A defect pair of Ca substituting for Y and F substituting for O in cubic O3Y2 (space group Ia-3, No. 206) (charge +1, spin 1/2, on the Y site with 6 O at a mean 2.28 Å, about C1 symmetry, nucleus: Ca with 5 O at 2.28 to 2.48 Å and 1 F at 2.43 Å, part of the defect, 2.48 Å from the atom with the most spin) was studied in PBEsol on HSE06 geometries (remark: the isotropic part lacks core polarization), where its isotropic ⁴³Ca hyperfine coupling a equals 1.26 MHz and its axial ⁴³Ca hyperfine coupling b (A∥ = a + 2b) equals -0.34 MHz.